Simulation summary

r²SCAN+rVV10 predicts that Sn adsorbed on free-standing single-layer 2H-MoTe$_{2}$ (remark: the carrier is lower when delocalised; such values missed their lab check) has a transition level ε(0/-1) measured from the VBM of 1.43 eV, a transition level ε(0/-1) measured down from the CBM of -0.26 eV and a (0/-1) charge transition level relative to the vacuum level of -3.64 eV.
r²SCAN on HSE06 geometries predicts that H$_\text{i}$ in 4H-SiC [P6$_{3}$mc] (4H polytype, charge 0, spin 1/2, about C3v symmetry, nucleus: Si with 4 C at 1.88 to 1.90 Å, 3.65 Å from the atom with the most spin, mean of 3 alike) (remark: this charge is never the stable one; the isotropic part lacks core polarization) has a ²⁹Si isotropic hyperfine coupling constant of -9.05 MHz and a ²⁹Si anisotropic hyperfine parameter b (with A∥ = a + 2b) of -0.68 MHz.
HSE06 ΔSCF predicts that a Si atom (bonded to 4 O at 1.59 to 1.63 Å; 2.9 Å from the defect's centre; 1.6 Å into the amorphous SiO2 from the interface) at an O vacancy (charge +2; 0.7 Å into the amorphous SiO2 from the interface) in a stack of o-Hf$_{0.5}$Zr$_{0.5}$O$_{2}$(100) on a-SiO$_{2}$ (remark: atoms' shifts narrowly missed their lab check; one small model of the interface; the alloy is an ordered stand-in; atoms move off their sites; the frozen core made Si's shifts 12% too large in test molecules) has a ΔE$_{B}$(Si 2p) relative to the same atom in the defect-free system of 0.76 eV.
r²SCAN+rVV10 predicts that SiMe3(OMe) adsorbed on bare CoSi2(111), ending in a Si-Co-Si trilayer (coverage 0.91 per nm², intact) (remark: not checked against measurements) has an adsorption energy E$_{ads}$ (negative = exothermic) of -0.73 eV.